Li2MoF6 (P312) (ε_biax = -1% in the (0001) plane) was studied in r2SCAN, where its lattice parameter a equals 5.010 Å, its cell parameter along the c axis equals 4.513 Å, its theoretical density equals 3.789 g cm⁻³, its mean nearest-neighbour (NN) spacing equals 1.980 Å, its shortest F nearest-neighbour distance equals 1.966 Å and its largest F–ligand distance in the first coordination shell equals 2.059 Å.

C4H6O2 (Fdd2) was studied in r2SCAN+D3(BJ) (remark: doubtful), where its lattice parameter a equals 7.552 Å and its cell parameter along the c axis equals 4.236 Å.